Task: estimate the r2SCAN with HSE06 band edges result for Zn$_{\mathrm{Si}}$ in low quartz (silica) (growth conditions most conducive to defect formation) (remark: further charges may be stable).
Answer: E$_{form}$ (E$_F$ at midgap) 2.76 eV

Q: What does r2SCAN+rVV10 give for CaNpBr$_6$ (C2/m)?
A: The Np–Br nearest-neighbor distance is 2.75 Å and the Ca–Br nearest-neighbor distance is 2.88 Å.

Q: What does r2SCAN with HSE06 band edges give for interstitial H in kyawthuite (BiSbO4) (C2/c) (in the growth that favours it most)?
A: The formation energy at the VBM for charge state +1 is -2.18 eV and the formation energy at the VBM for charge state -1 is 6.01 eV.

Q: What does r2SCAN+rVV10 give for TiNiBi (Pmma)?
A: The out-of-plane distance between a layer's outermost nuclei is 6.68 Å, the basal spacing of the crystal is 9.95 Å and the d$_{min}$ (interlayer, atom to atom) is 3.81 Å.

Q: What does HSE give for the (100) surface plane of lead aluminate (Ama2) (outermost layer AlO, subsurface O, from the bulk band edges)?
A: The conduction band minimum below the vacuum level is 2.51 eV.

Task: estimate the r2SCAN with HSE06 band edges result for Cu$_{\mathrm{V}}$ in sulvanite (Cu$_3$VS$_4$).
Answer: number of unpaired electrons (q = +1) 1, number of unpaired electrons (q = 0) 2, number of unpaired electrons (q = -1) 3 and number of unpaired electrons (q = -2) 2

Q: What does HSE give for Cl$_{\mathrm{O}}$ in Y$_2$MoO$_3$(SeO$_3$)$_3$ (P$\bar{1}$) (Wyckoff position 2i (0.21, 0.17, 0.95))?
A: The trap level E$_t$ − E$_v$ (0/+) is 2.36 eV and the trap depth E$_c$ − E$_t$ (0/+) is 1.83 eV.

Task: estimate the DD-RSH-CAM result for Br$_{\mathrm{Te}}$ in InSiTe$_3$ (P$\bar{3}$1m) (remark: further charges may be stable).
Answer: trap level E$_t$ − E$_v$ (0/+) 1.03 eV and trap depth E$_c$ − E$_t$ (0/+) 0.02 eV

Task: estimate the r2SCAN+rVV10 with HSE06 band edges result for Fe$_{\mathrm{Bi}}$ in Bi$_2$TeS$_2$ (R3m) (Wyckoff site 3a, x = 0, y = 0, z = 0).
Answer: number of unpaired electrons (q = +3) 4, number of unpaired electrons (q = +2) 3, number of unpaired electrons (q = 0) 5 and number of unpaired electrons (q = -1) 4

Task: estimate the r2SCAN+rVV10 with HSE06 band edges result for V$_{\mathrm{Mg}}$ in ordered Mg$_{0.5}$Zn$_{0.5}$Te (I$\bar{4}$2d) (remark: further charges may be stable).
Answer: number of unpaired electrons (q = +2) 0.00, number of unpaired electrons (q = -1) 1 and number of unpaired electrons (q = -2) 0.00

Q: What does r2SCAN+U+rVV10 give for the (21$\bar{3}$0) surface plane of cesium nickel chloride (P6$_3$/mmc) (outermost layer Cl, subsurface Cl, Cs and Cl)?
A: The surface formation energy is 0.30 J m⁻².

Task: estimate the HSE result for Mg$_{\mathrm{Al}}$-V$_{\mathrm{Al}}$ in wurtzite aluminum nitride (remark: Mg_Al–v_Al can rearrange into a lower defect; v_Al can rearrange into a lower defect).
Answer: E$_{bind}$ (Mg$_{\mathrm{Al}}$′ + V$_{\mathrm{Al}}^{•}$ -> (Mg$_{\mathrm{Al}}$-V$_{\mathrm{Al}}$)$^{×}$, positive means attraction) 0.49 eV, E$_{bind}$ (Mg$_{\mathrm{Al}}$′ + V$_{\mathrm{Al}}^{×}$ -> (Mg$_{\mathrm{Al}}$-V$_{\mathrm{Al}}$)′, positive means attraction) -0.01 eV, E$_{bind}$ (Mg$_{\mathrm{Al}}$′ + V$_{\mathrm{Al}}$′ -> (Mg$_{\mathrm{Al}}$-V$_{\mathrm{Al}}$)′′, positive means attraction) -0.29 eV and E$_{bind}$ (Mg$_{\mathrm{Al}}$′ + V$_{\mathrm{Al}}$′′ -> (Mg$_{\mathrm{Al}}$-V$_{\mathrm{Al}}$)′′′, positive means attraction) -0.81 eV

Q: What does r2SCAN with HSE06 band edges give for Na$_{\mathrm{Ca}}$ in calcium metaphosphate (Cc) (Wyckoff site 4a, x = 0, y = 0.05, z = 0) (remark: further charges may be stable)?
A: The full width at half maximum of the emission band at 300 K for electron capture at charge 0 is 0.94 eV.

Task: estimate the r2SCAN+U result for the (100) surface plane of MnSn$_2$NbO$_8$ (Cmmm) (outermost layer 2 O, subsurface MnSn$_2$NbO$_4$, from the bulk band edges).
Answer: valence band maximum below the vacuum level 6.89 eV

Q: What does HSE give for P on Ge's site next to a vacancy of Si in zinc-blende SiGe (F-43m) (an ordered alloy)?
A: The E$_{bind}$ (P$_{\mathrm{Ge}}^{•}$ + V$_{\mathrm{Si}}^{×}$ -> (P$_{\mathrm{Ge}}$-V$_{\mathrm{Si}}$)$^{•}$, positive means attraction) is 0.74 eV, the E$_{bind}$ (P$_{\mathrm{Ge}}^{•}$ + V$_{\mathrm{Si}}$′ -> (P$_{\mathrm{Ge}}$-V$_{\mathrm{Si}}$)$^{×}$, positive means attraction) is 0.99 eV, the E$_{bind}$ (P$_{\mathrm{Ge}}^{•}$ + V$_{\mathrm{Si}}$′′ -> (P$_{\mathrm{Ge}}$-V$_{\mathrm{Si}}$)′, positive means attraction) is 1.39 eV and the E$_{bind}$ (P$_{\mathrm{Ge}}^{•}$ + V$_{\mathrm{Si}}$′′′ -> (P$_{\mathrm{Ge}}$-V$_{\mathrm{Si}}$)′′, positive means attraction) is 1.59 eV.

Task: estimate the r²SCAN result for the (10$\bar{1}$) surface plane of Ca$_4$Ru$_2$O$_9$ (P2$_1$/c) (outermost layer CaO$_{0.5}$ (out of Ca$_3$O), subsurface half a layer of O, 3 O, CaRu$_2$, 3 O, O and Ca$_3$O, from the bulk band edges).
Answer: valence band maximum below the vacuum level 4.35 eV

Q: What does r2SCAN+rVV10 give for KOsOCl$_4$ (C2/m)?
A: The electron affinity of an isolated layer is 6.34 eV, the out-of-plane distance between a layer's outermost nuclei is 3.32 Å, the basal spacing of the crystal is 5.77 Å and the d$_{min}$ (interlayer, atom to atom) is 3.47 Å.

Q: What does r2SCAN+rVV10 give for Bi2Se3 (R-3m)?
A: The exfoliation energy is 18.2 meV/Å², the per-atom exfoliation energy is 54 meV per atom and the ionisation energy I of the free-standing layer is 6.20 eV.

Q: What does r2SCAN with HSE06 band edges give for Be$_{\mathrm{i}}$ in BeSeO$_3$·H$_2$O (P2$_1$2$_1$2$_1$) (growth conditions most conducive to defect formation)?
A: The E$_{form}$ (E$_F$ at midgap) is 3.89 eV.

Q: What does r2SCAN+rVV10 give for the (021) surface plane of CsLuCdTe$_3$ (Cmcm) (outermost layer half a layer of Lu, subsurface Te)?
A: The shift of the outer Lu atoms toward the vacuum, relative to the slab midplane is -0.68 Å.

Q: What does r2SCAN+U give for the (100) surface of Ni2Sc2O7 (Fd-3m) (ending in half a plane of Ni2Sc2 over O, from the bulk band edges)?
A: The valence band maximum below the vacuum level is 7.23 eV.

Q: What does HSE give for Be$_{\mathrm{Ga}}$-Zn$_{\mathrm{Ga}}$ in beta-gallium oxide (C2/m)?
A: The E$_{bind}$ (Fermi energy at mid-gap, positive means attraction) is -0.33 eV, the E$_{bind}$ (Fermi energy at the conduction band edge, positive means attraction) is -0.33 eV and the E$_{bind}$ (neutral pair from neutral constituents, positive means attraction) is 0.74 eV.

Q: What does r2SCAN+rVV10 give for the (010) surface plane of Cs$_3$HgCl$_5$ (Pnma) (outermost layer Cs, subsurface Cl)?
A: The isotropic part of the surface stress tensor (positive for tension) is -0.1 N/m.

Q: What does r2SCAN+rVV10 with HSE06 band edges give for F on S's site in Ba3ThSe5S2 (Imm2) (in the growth that favours it most)?
A: The E$_{form}$ (E$_F$ at midgap) is 1.00 eV.

Task: estimate the r²SCAN result for the (110) surface plane of Ho$_2$ZnS$_4$ (Pnma) (outermost layer 2 S, subsurface ZnS$_2$, from the bulk band edges) (remark: 4f levels left out).
Answer: conduction band minimum below the vacuum level 3.96 eV

Task: estimate the r²SCAN result for Si$_{\mathrm{Al}}$-Ti$_{\mathrm{Al}}$ in α-alumina (remark: some electrons of Si_Al(-2) may be the host's own).
Answer: E$_{bind}$ (Si$_{\mathrm{Al}}$′′ + Ti$_{\mathrm{Al}}$′ -> (Si$_{\mathrm{Al}}$-Ti$_{\mathrm{Al}}$)′′′, positive means attraction) 0.05 eV

Q: What does r²SCAN give for V$_{\mathrm{Hf}}^{×}$ in Ba$_2$HfO$_4$ (I4/mmm) (Hf-rich conditions)?
A: The unrelaxed defect formation energy is 17.96 eV and the net moment change is 2 Bohr magnetons.

Q: What does r2SCAN with HSE06 band edges give for Hf on La's site in tetragonal LaOF (P4/nmm)?
A: The PL FWHM (300 K, hole capture, initial charge 0) is 0.82 eV.

Q: What does r²SCAN give for the (100) surface plane of SrZnAsF (P4/nmm) (outermost layer SrZnAsF, subsurface SrZnAsF)?
A: The shift of the outer Sr atoms toward the vacuum, relative to the slab midplane is -0.20 Å, the shift of the outer Zn atoms toward the vacuum, relative to the slab midplane is -0.28 Å, the shift of the outer As atoms toward the vacuum, relative to the slab midplane is 0.11 Å and the shift of the outer F atoms toward the vacuum, relative to the slab midplane is 0.05 Å.

Q: What does r2SCAN with HSE06 band edges give for N on S's site in rock-salt MgS (Fm-3m)?
A: The zero-phonon line for electron capture in charge state 0 is 2.95 eV, the lattice reorganization energy λ (e⁻ capture, initial q = 0) is 1.12 eV, the mean phonon energy E$_{ph}$ for capture of an electron by the 0 charge state is 34 meV, the lower bound on the HR factor for electron capture at charge 0 is 32.5, the classical energy barrier to non-radiative electron capture by the defect in charge state 0 is 0.75 eV and the PL band maximum ħω_max for radiative capture of a CBM electron in charge state 0 is 1.84 eV.

Q: What does r2SCAN+rVV10 give for the (102) surface plane of ordered Mg$_{0.25}$Hg$_{0.5}$Cd$_{0.25}$S (I$\bar{4}$2m) (outermost layer MgHg$_2$CdS$_4$, subsurface MgHg$_2$CdS$_4$)?
A: The isotropic part of the surface stress tensor (positive for tension) is 0.2 N/m.

Q: What does r2SCAN with HSE06 band edges give for In$_{\mathrm{Au}}$ in AuInS (P2$_1$/c)?
A: The number of unpaired electrons (q = +2) is 0.00, the number of unpaired electrons (q = +1) is 1 and the number of unpaired electrons (q = 0) is 0.00.